When Cs2SnBr3I3 (Fmm2) is calculated with PET-OMat-S (machine-learned potential), the cell volume per atom is 44.7 Å³/atom.

We ran MACE-MPA-0 (machine-learned potential) on Li6CdZn (R-3m) (-2.4% biaxial strain in the (0001) plane) and found that its elastic strain energy is 3.231 meV atom⁻¹ and its mean in-plane stress (negative in compression) is -1.257 GPa.

We ran PBE+D3(BJ) on I7Nb3Se (P6_3mc, hexagonal) (at 2 GPa) and found that its calculated Eg^dir is 0.539 eV.

When B7N4P3 (R3m, rhombohedral) (-1.5% biaxial strain in the (0001) plane) is calculated with PBEsol, the cell volume per atom is 8.0 Å³/atom.